Calculated properties

formula  space group  case  functional  remark  result
Hf2Nb16C15  C2/m, monoclinic  middle one of the dopant pairs  WC  -  N(E) within ~0.4 eV of E_F 0.311 states/eV per atom
Mg3AuAg2  P-3m1, trigonal  neutral Mg vacancy defect (next to 7 Ag and 1 Au), calculated in a cell of 36 atoms  MS-B86bl  -  N(E) within ~0.4 eV of E_F 0.276 states/eV per atom
LaAg3Al2  P6/mmm, hexagonal  Si substitutional on Al, substitution level 1/12  DFT (PBEsol)  -  N(E) within ~0.4 eV of E_F 0.574 states/eV per atom
LaCoBC  P4/nmm, tetragonal  neutral C self-interstitial, calculated in a cell of 32 atoms  HSE06 hybrid DFT  -  N(E) within ~0.4 eV of E_F 0.202 states/eV per atom; spin polarization P close to the Fermi level -7.84 %; net spin magnetisation per cell 9.984 μ_B; max. atomic spin moment m_s 1.510 μ_B
Ni8CuSn2Sb  Cm, monoclinic  neutral Cu vacancy defect, calculated in a cell of 48 atoms  SOGGA11  -  N(E) within ~0.4 eV of E_F 0.867 states/eV per atom
rocksalt CdO  -  -  r2SCAN meta-GGA  -  N(E) within ~0.4 eV of E_F 0.144 states/eV per atom
MgTi3C  Pm-3m  neutral Mg-on-Ti antisite, 40-atom cell  DFT (PBEsol)  -  N(E) within ~0.4 eV of E_F 0.678 states/eV per atom
Hf4AuGaN2  P-6m2, hexagonal  -  v2-sregTM  -  N(E) within ~0.4 eV of E_F 0.375 states/eV per atom
CaMgIn  P31m, trigonal  neutral Mg vacancy defect, calculated in a cell of 27 atoms  DFT (PBEsol)  -  N(E) within ~0.4 eV of E_F 0.627 states/eV per atom
K4W2OCl10  Fmmm, orthorhombic  -  HSE06 hybrid DFT  doubtful: the cells may differ in a second way, such as a distortion that only some of them made, so their differences needn't come from the stated change  N(E) within ~0.4 eV of E_F 0.274 states/eV per atom
PdCoGe  P-62m, hexagonal  neutral Co antisite on the Ge site (next to 3 Co, 2 Ge and 6 Pd), calculated in a cell of 27 atoms  r²SCAN+rVV10  not the ground state  N(E) within ~0.4 eV of E_F 0.514 states/eV per atom; spin polarization P close to the Fermi level -60.79 %; net spin magnetisation per cell 16.54 μ_B; max. atomic spin moment m_s 2.117 μ_B
SrZn3  C2/m  Li substituting for Zn (site 3 of 3), 1 in 27  HISS  -  N(E) within ~0.4 eV of E_F 0.406 states/eV per atom
Rh5Ge7  I4mm, tetragonal  neutral Ge vacancy defect (site 3 of 3), calculated in a cell of 36 atoms  HSE06 hybrid DFT  doubtful: the average over energy may be far from the value at the Fermi level itself, and can even change the other way  N(E) within ~0.4 eV of E_F 0.331 states/eV per atom
FeCo6P4  P-6m2, hexagonal  Pt substitutional on Co (4-fold site), substitution level 1/18  DFT-LDA  not the ground state  N(E) within ~0.4 eV of E_F 0.845 states/eV per atom; spin polarization P close to the Fermi level -38.70 %; net spin magnetisation per cell 7.374 μ_B; max. atomic spin moment m_s 2.651 μ_B
TiNi2Te3  P2_1/m, monoclinic  -  DFT-LDA  -  N(E) within ~0.4 eV of E_F 0.813 states/eV per atom
Mn6CoPt  P4/mmm, tetragonal  neutral Mn vacancy defect (next to 2 Co, 8 Mn and 2 Pt), calculated in a cell of 32 atoms  BEEF-vdW  doubtful: the cells may be in different spin or electronic states, so their differences needn't come from the stated change  N(E) within ~0.4 eV of E_F 0.961 states/eV per atom; spin polarization P close to the Fermi level -8.72 %; net spin magnetisation per cell 10.97 μ_B; max. atomic spin moment m_s 2.545 μ_B
Pd7SnP2Te2  I4/mmm, tetragonal  Sb substitutional on Te, substitution level 1/4  HSE06 hybrid DFT  doubtful: the average over energy may be far from the value at the Fermi level itself, and can even change the other way  N(E) within ~0.4 eV of E_F 0.303 states/eV per atom
LTO La2CuO4  -  Bi substitutional on Cu, substitution level 1/4  HISS  -  N(E) within ~0.4 eV of E_F 0.115 states/eV per atom
Ta2TiC3  Pmmm, orthorhombic  neutral Ta antisite on the Ti site, calculated in a cell of 48 atoms  DFT (PBEsol)  -  N(E) within ~0.4 eV of E_F 0.312 states/eV per atom
Hf9TiIn2  P4/mmm, tetragonal  -  r²SCAN+SOC  -  N(E) within ~0.4 eV of E_F 0.999 states/eV per atom
LaPtAs  P6_3/mmc, hexagonal  Ag substitutional on Pt, substitution level 1/8  DFT-LDA  -  N(E) within ~0.4 eV of E_F 0.496 states/eV per atom
Y4SbBi3  P2/c  -  optB86b-vdW  doubtful  N(E) within ~0.4 eV of E_F 0.153 states/eV per atom
MoRu2Ni  P4/mmm  Au substituting for Ru, 1 in 16  HSE06 hybrid DFT  -  N(E) within ~0.4 eV of E_F 0.515 states/eV per atom
Ca2AuZn3  Cm, monoclinic  -  vdW-DF3-opt1  -  N(E) within ~0.4 eV of E_F 0.557 states/eV per atom